DFT results

β-carborundum, interstitial copper (Cu$_\text{i}$); r2SCAN with HSE06 band edges + a hydrogenic model with r2SCAN's band mass (remark: a lower state may be missing; less sure for a partly filled d or f shell); charge-state transition level (+/0) referenced to the VBM 2.19 eV; charge-state transition level (+/0) under the CBM 0.04 eV
interstitial O in amorphous In-Zn oxide (In:Zn = 2:1), mean over sites; HSE (remark: a learned potential made the glass; not checked against measurements, and a related check on crystals missed); charge-state transition level (0/2-) referenced to the VBM 1.37 eV
phosphorus atom replacing selenium in a free-standing 1T-ZrSe$_2$ monolayer; r2SCAN+rVV10 (remark: such values missed their lab check); charge-state transition level (+/-) referenced to the VBM 0.00 eV; charge-state transition level (+/-) under the CBM 0.84 eV; (+1/-1) charge transition level relative to the vacuum level -5.99 eV
wurtzite zinc(II) oxide (space group P6$_3$mc), interstitial palladium (Pd$_\text{i}$); DD-RSH-CAM (remark: a lower state may be missing; less sure for a partly filled d or f shell; a charge may not be stable; the host's gap may be too wide; this method missed its lab check); charge-state transition level (4+/3+) referenced to the VBM 0.28 eV; charge-state transition level (4+/3+) under the CBM 3.66 eV
bixbyite In2O3 (space group Ia-3), interstitial F next to interstitial H, in its lowest form at each charge; DD-r2SCAN (remark: not checked against measurements); charge-state transition level (+/0) referenced to the VBM 0.75 eV; shift per unit pressure of the (+1/0) defect level measured from the valence band edge, E$_T$ − E$_V$ -8 meV/GPa; ∂(E$_{CBM}$ − ε(+1/0))/∂P 44 meV/GPa
single-atom Se adsorbate on free-standing puckered GeSe monolayer; r2SCAN+rVV10 (remark: one charge is never the lowest in HSE06 (negative U); such values missed their lab check); charge-state transition level (0/-) referenced to the VBM 1.43 eV; charge-state transition level (0/-) under the CBM 0.18 eV; (0/-1) charge transition level relative to the vacuum level -3.56 eV
in-plane V_S–V_S complex in freestanding single-layer GaS; HSE (remark: such values missed their lab check); charge-state transition level (2+/+) referenced to the VBM 0.16 eV; charge-state transition level (2+/+) under the CBM 3.08 eV; (+2/+1) charge transition level relative to the vacuum level -6.62 eV; charge-state transition level (+/0) referenced to the VBM 0.63 eV; charge-state transition level (+/0) under the CBM 2.61 eV; (+1/0) charge transition level relative to the vacuum level -6.15 eV
orthorhombic zirconium oxide (ZrO$_2$) (space group Pca2$_1$), interstitial platinum (Pt$_\text{i}$); r2SCAN with HSE06 band edges (remark: a lower state may be missing; the guest may have taken a host atom's site; spin-orbit coupling matters here, and is left out; less sure for a partly filled d or f shell; the host's gap may be too narrow); charge-state transition level (0/2-) referenced to the VBM 3.61 eV; charge-state transition level (0/2-) under the CBM 1.89 eV
2H-tungsten disulphide, zirconium replacing tungsten (Zr$_\text{W}$); DD-RSH-CAM (remark: less sure for a partly filled d or f shell); charge-state transition level (0/-) referenced to the VBM 0.27 eV; charge-state transition level (0/-) under the CBM 1.35 eV; charge-state transition level (-/2-) referenced to the VBM 0.78 eV; charge-state transition level (-/2-) under the CBM 0.84 eV
α-quartz GeO2 (space group P3121), Sn on Ge's site; HSE (remark: the host's gap may be too narrow); charge-state transition level (+/0) referenced to the VBM 0.30 eV; charge-state transition level (+/0) under the CBM 5.55 eV
wurtzite gallium(III) nitride, strontium replacing gallium (Sr$_\text{Ga}$), net spin moment: 2 μB for charge +1, 1 μB for charge 0; HSE; charge-state transition level (+/0) referenced to the VBM 0.27 eV; charge-state transition level (+/0) under the CBM 2.95 eV
zinc-blende gallium(III) phosphide (space group F-43m), manganese replacing gallium (Mn$_\text{Ga}$), lowest-energy configuration for each charge state; DD-r2SCAN (remark: not checked against measurements); charge-state transition level (0/-) referenced to the VBM 0.34 eV; shift per unit pressure of the (0/-1) defect level measured from the valence band edge, E$_T$ − E$_V$ 9 meV/GPa; ∂(E$_{CBM}$ − ε(0/-1))/∂P -27 meV/GPa [lab value: GaP (F-43m): defect level above the valence band = 400 meV (for Mn, acceptor, Ga site)]